DFT results

## MnGaO2(BO3) (P21/c, monoclinic)
r2SCAN+U results
formation energy per atom: -2.2 eV/atom